Simulation summary

Compound; Symmetry; System; Method; Remark; Result
Ge₂InSbTe₅; Cm; biaxially strained by +3% in the (100) plane; DFT-PBE; doubtful: the k-points may have missed a band edge, or a crossing of bands; effective mass of electrons 0.30 m_0
S₂Sb₂Te; I4/mmm; 3 GPa; DFT-PBE; -; "lattice parameter a 4.457 angstrom; lattice parameter c 12.35 angstrom; D_calc 5.892 g/cm³; avg. NN distance rNN 2.832 angstrom; shortest Te nearest-neighbour distance 3.559 angstrom; maximum first-shell Te–neighbour separation r_max 3.808 angstrom"
ordered Hf₀.₂₅Zr₀.₇₅Se₂; I-42m; -; DFT-PBEsol; -; "D_calc 6.438 g/cm³; avg. NN distance rNN 2.635 angstrom; lattice parameter a 6.488 angstrom; lattice parameter c 13.28 angstrom; Se-site bond length averaged over the 2 nearest neighbours 2.666 angstrom"
CrTiWN3; P-3m1; -; DFT-PBEsol; -; ΔEf -0.86 eV atom⁻¹
GeSi₂; Cm; biaxially strained by -0.75% in the (001) plane; Tersoff (force field); -; volume 20.7 A^3/atom
ordered GeS₀.₁₂₅Se₀.₈₇₅; Pm; biaxially strained by -3% in the (001) plane; rev-vdW-DF2; -; "strain energy Es 14.80 meV atom⁻¹; half-trace of the in-plane stress tensor (compression negative) -3.590 GPa"
Cu2AuIn2; P3m1; on the lattice of Ni2AuIn2; DFT-PBEsol; -; "avg. NN distance rNN 2.549 angstrom; Cu-site bond length averaged over the 11 nearest neighbours 2.702 angstrom"
ordered In₁.₅Ga₀.₅S₃; R3; -; PBE+D3; doubtful: it includes the strain energy of another functional's geometry; ΔEf -0.64 eV atom⁻¹
MoS₈VW₂; Pmm2; biaxially strained by +1.5% in the (010) plane; DFT (r2SCAN); -; mean density of states in a window of roughly ±0.4 eV centred on EF 0.220 states/eV per atom
B₂La; P6/mmm; (11-20)-plane biaxial strain: +3%, cell clamped out of plane; DFT-PBE; -; "mean density of states in a window of roughly ±0.2 eV centred on EF 0.616 states/eV per atom; mean Fermi velocity ⟨vF⟩ 5.005 10⁵ m/s; half-trace of the in-plane stress tensor (compression negative) 5.118 GPa"
Ir₂PtSi₄Ti; Pm; uniaxial strain ε = -3% along [010]; PBEsol+SOC; -; calculated bandgap energy 0.00 eV
ordered Sn₀.₂Si₀.₈C; P3m1; biaxially strained by -1.2% in the (0001) plane; DFT-PBE; -; lowest zone-center optical phonon frequency (negative if imaginary) 101.6 1/cm
N₃Sc₂Y; P-3m1; -; DFT (r2SCAN); -; volume 12.5 A^3/atom
InY2AlN4; P3m1; +0.5% biaxial strain in the (0001) plane; DFT-PBEsol; -; "strain energy Es 0.330 meV atom⁻¹; half-trace of the in-plane stress tensor (compression negative) 0.732 GPa"
Nb₂SSe₂Te; P3m1; -; PBE+D3(BJ); -; ΔEf -0.81 eV atom⁻¹
ScAlN2; P-4m2; -; PET-MAD-S 1.6 (machine-learned potential); -; volume 12.4 A^3/atom